First-principles data

| crystal | system | functional | result |
|---|---|---|---|
| mono-H-terminated Si(100)-(2×1) (one H bonded to each dimer atom) | etch step (*Si)2(*SiH)SiH + MeOH(g) → (*Si)2(*SiH)Si(OCH3) + H2(g) (MeOH replacing H), 1.18 nm² cell | r2SCAN+rVV10 | zero-point correction to the activation barrier from the adsorbed state -0.11 eV; zero-point vibrational energy correction to the TS energy, with separated reactants as the zero of energy -0.08 eV; zero-point energy change upon adsorption prior to reaction 0.03 eV; reaction ZPE change, ΔZPE_rxn (separated products minus separated reactants) -0.18 eV |
| α-cristobalite SiO2(101) with 4.9 single silanols per nm² | reaction O-Hf(MeCp)2(OMe)* + O3 → O-Hf(MeCp)(OMe)(MeCpO3)* (oxidant's insertion; following O-H* + Hf(MeCp)2Me(OMe) → O-Hf(MeCp)2(OMe)* + CH4; the grafted Hf is bonded to one O of the surface), 1.63 nm² cell | r2SCAN+rVV10 | zero-point correction to the activation barrier (from an intermediate) 0.00 eV; ZPE correction to the apparent activation barrier, measured from the separated reactants 0.05 eV; ZPE shift of the initial-state adsorption energy (before reaction) 0.04 eV; ΔZPE of reaction (separated reactants → product) 0.11 eV |